Computed values

Within LDA, the (100) Y<sub>2</sub>Sc<sub>2</sub>InN<sub>5</sub> surface (space group C2/m) (19.1 Å film) (remark: doubtful: it includes the strain energy of another functional's geometry) is found to have a surface energy of 3.22 J/m².
Within r²SCAN+D3(BJ), cesium at the rubidium position in rubidium trifluoromethoxide (space group P2<sub>1</sub>/c) (1 in 8) is found to have a calculated widest gap near the Fermi level of 7.198 eV and a calculated gap between filled and empty levels of 7.198 eV.
A nanosheet of ZrSnS<sub>4</sub> (space group P2/m) (4 layers) was studied in r²SCAN+rVV10, where its electron affinity equals 6.46 eV.
Within GGA-PBE, Cu<sub>2</sub>InAl<sub>3</sub> (space group Fmm2) is found to have a density of states within about 0.4 eV of the Fermi level of 0.338 states/eV per atom.
Within SevenNet-l3i5 (machine-learned potential), TlGaTeSe (space group Ima2) is found to have a volume of 30.3 Å³ per atom.
Within GGA-PBEsol, a nanosheet of Ni<sub>2</sub>Ga<sub>2</sub>S<sub>4</sub>Br<sub>3</sub>Cl is found to have a magnetic moment of 0.01 μB per atom.
the (010) TiNiGe surface (space group Pnma) (5.6 Å film) was studied in LDA (remark: doubtful: it includes the strain energy of another functional's geometry), where its surface energy equals 2.63 J/m².
Within PW91, the (101) surface of C16 Zr2Ni (space group I4/mcm) (4.1 Å film) (remark: doubtful: it includes the strain energy of another functional's geometry) is found to have a surface energy of 1.89 J/m².